According to ωB97X-D3(BJ), gaseous TaH2Cp2 has a permanent electric dipole moment (μ) of 2.57 D.